First-principles data

Q: What does PBE+D3(BJ) give for In4Sb2AsP [P-42m, #111]?
A: The volume is 31 Å³ per atom.

Q: What does MACE-MPA-0 (machine-learned potential) give for ordered Sn0.5Si0.5O2 [P2_1/c, #14]?
A: The volume is 10 Å³ per atom.

Task: estimate the MACE-MPA-0 (machine-learned potential) result for In2AlGaO6 [Pm, #6].
Answer: volume 12 Å³ per atom

Task: estimate the PBEsol+D3 result for NaAsF6 [Fm-3m, #225].
Answer: volume 17 Å³ per atom